DFT results

Q: What does r2SCAN on HSE06 geometries give for Be on Al's site next to a vacancy of Al in wurtzite AlN (P63mc) (charge -1, spin 3/2, about Cs symmetry, nucleus: Al with 4 N at 1.87 to 1.89 Å, 5.02 Å from the atom with the most spin) (remark: a state with opposed spins is lower; the ground state is unsure; the sign means little, as η is near 1)?
A: The quadrupole coupling constant C_Q(²⁷Al) is -2.81 MHz.

Task: estimate the hybrid DFT (HSE06) result for Ru_i in α-Al2O3 (No. 167) (charge +3, spin 1/2, about C1 symmetry, nucleus: Al with 6 O at 1.85 to 1.99 Å, 3.37 Å from the atom with the most spin, the higher in isotropic coupling's size of 2 such) (remark: the sign means little, as η is near 1).
Answer: quadrupole coupling constant C_Q(²⁷Al) 1.39 MHz and electric field gradient asymmetry parameter 0.94